Simulation summary

We ran HSE12s on HfSnPtSe6 [P3m1] and found that its computed direct band gap is 1.631 eV. When Ag2ZnGeS4 [I-42m, tetragonal] is calculated with HSEsol, the computed direct band gap is 1.622 eV. As measured, Ag2ZnGeS4 (I-42m) has a band gap of 2.5 eV (tetragonal). We ran DSH on fcc argon [Fm-3m, cubic] ((111) in-plane biaxial strain of +1.6%, no out-of-plane cell relaxation) (remark: doubtful: the differences between the cells may be largely numerical noise or rounding) and found that its computed direct band gap is 14.76 eV. Measurements on unstrained Ar (fcc, Fm-3m) find a band gap of 14.2 eV. When RhSnTe [P2_1/c, monoclinic] (P = 0.5 GPa) is calculated with M05-2X, the computed direct band gap is 2.717 eV. We ran vdW-DF-cx on alpha-carbon tetrafluoride (P = 1.5 GPa) and found that its computed direct band gap is 10.05 eV. When C6H6N2O4S [Cc, monoclinic] (P = 4.5 GPa) is calculated with TM, the computed direct band gap is 2.575 eV. We ran hybrid DFT (HSE06) on MgPb4SSe4 [I4/m, tetragonal] (+1% biaxial strain parallel to (001)) (remark: doubtful: the k-points may have missed a band edge, or a crossing of bands) and found that its computed direct band gap is 1.540 eV. We ran rev-vdW-DF2 on SO2 [Aea2] (-2% uniaxial strain along [010]) and found that its computed direct band gap is 3.227 eV.